Simulation summary

1. Yb-Cd-Sn compound YbCdSn (P-62m, No. 189): r²SCAN cell volume per atom 26 A^3/atom
2. P3Sc4Te (P63/mmc, No. 194), N(P) (site 1 of 2), 1 in 18: r²SCAN+SOC (remark: doubtful: it includes the strain energy of another functional's geometry) ΔE_sub 0.8 eV